First-principles data

HSE predicts that interstitial O in a-InGaZnO4 at a reduced density of 5.24 g/cm³ (at a site where it rests at charge 0 as a peroxide ion, with O bonded to Zn at 2.11 Å, In at 2.21 Å, and O bonded to Ga at 1.90 Å, In at 2.25 Å, Fermi level at the conduction band minimum, against ½O2) (remark: a learned potential made the glass; not checked against measurements, and a related check on crystals missed; one site in one model) has a formation energy at charge 0 of 0.87 eV and a formation energy at charge -2 of -1.07 eV. RPBE-D3//r²SCAN+rVV10 gives hexafluoroacetylacetone (enol) adsorbed on amorphous HfO2 with 6.7 OH per nm² (undissociated, 0.84 molecules/nm²) (remark: not checked against measurements; one small patch, and a learned potential made the glass; at best metastable, as a reacted form is lower in r2SCAN+rVV10; a bond of the surface opens) a ΔE_ads (negative means binding) of -0.44 eV. r²SCAN + spin-orbit coupling + Boltzmann transport predicts that Ti2PbC in P63/mmc (remark: the same calculation in r2SCAN missed its lab check) has an a-axis electron mean free path at 295 K, ρλ/ρph of 6.17 nm, an electron mean free path λ along c at 295 K, from the ρλ product and the phonon-limited resistivity of 5.17 nm, a current-weighted electron MFP along a at 295 K of 6.75 nm and a current-weighted electron mean free path along the c axis at 295 K of 5.80 nm. r²SCAN+rVV10 predicts that the reaction SiH4(g) → SiH3* + H* (dissociative adsorption) at the two atoms of one dimer (bare Ge and bare Ge) on Ge(001)-(2×1) with all other surface sites capped by Cl (periodic surface cell, 2.56 nm²) (remark: not checked against measurements; the adsorbed state is at another site) has an adsorption energy prior to reaction, negative for binding of -0.73 eV. rev-vdW-DF2 gives the reaction C2H6* → 2 CH3* on Si-terminated IrSi(011) (axes b < a < c) a C···C distance in the TS, breaking bond of 2.27 Å, a rigid-slab imaginary frequency at the first-order saddle point, given as a positive number of 672 cm-1, a net Bader charge on the adsorbate in the activated complex of -0.23 e and a change in forward activation energy on including zero-point energy of -0.13 eV. rev-vdW-DF2 predicts that MoCl2* dissociation to MoCl* and Cl* on the Mo/N termination of β-Mo2N(001) (remark: this method missed its lab check) has a forward activation barrier from the adsorbed reactant of 0.63 eV. HSE06 ΔSCF on r²SCAN geometries predicts that an O atom (neighbours Ga at 1.90 Å (which has 4 O), Ga at 1.99 Å (4 O), In at 2.19 Å (5 O), In at 2.54 Å (5 O); 2.11 Å from the defect) at an O vacancy (charge +2; the missing O was bonded to 3 In; nearest metals In at 2.3 Å, In at 2.4 Å, In at 2.7 Å, Ga at 3.0 Å and Zn at 3.1 Å) in amorphous 4:2:3 indium-gallium-zinc oxide (remark: not checked against measurements; a learned potential made the glass; includes a lasting rearrangement of the glass; without the cell's charged background, about 0.2 eV higher per unit of positive charge) has an oxygen 1s core-level binding energy minus its mean value in the film without defects of 0.70 eV. r²SCAN+rVV10 predicts that 1,2-ethanedithiol adsorbed on methylated amorphous SiO2 (a model of SiOCH), with 2.8 Si-CH3 and 1.4 OH per nm² (1.45 nm² cell) (remark: one patch of a glass that a learned potential made; the slab may have a lower form) has a difference in cell dipole moment, after minus before adsorption (positive if its positive end points outward) of -0.11 e Å, a vibrational zero-point term in the adsorption energy of 0.03 eV and a molar entropy of adsorption (harmonic) at 250 °C and 1 bar of -157 J/(mol K). scalar-relativistic r²SCAN predicts that a neutral Li atom interacting with a neutral Re atom in vacuum (lowest electronic state found, unrestricted calculation) (remark: spin-contaminated, so the true ground state's may differ) has a net unpaired electron count at an internuclear distance of 0.9 Å of 0.00, a net unpaired electron count at an internuclear distance of 1 Å of 0.00, a net unpaired electron count at an internuclear distance of 1.4 Å of 2 and a net unpaired electron count at an internuclear distance of 1.5 Å of 2. CCSD(T)//PBE0-D3(BJ) predicts that the gas-phase reaction [GaEt3]2 → 2 GaEt3 (remark: the dimer is a loose pair) has a Δ_dissH(298 K) of 29.0 kJ/mol. ωB97M-V//PBE0-D3(BJ) gives the gas-phase reaction PH2 → PH + H a bond dissociation enthalpy (BDE) at 298 K of 326.2 kJ/mol, a reaction Gibbs energy, ΔrG, at T = 298 K and p = 1 bar of 297 kJ/mol, a reaction Gibbs energy, ΔrG, at T = 500 K and p = 1 bar of 276 kJ/mol and a reaction Gibbs energy, ΔrG, at T = 700 K and p = 1 bar of 255 kJ/mol. rev-vdW-DF2 gives CCHCHCHCHC(a) → CCHCHCCHC(a) + H(a) on the Ru(10-11) facet (remark: not checked against measurements) an energy of reaction with all species adsorbed separately of -0.48 eV.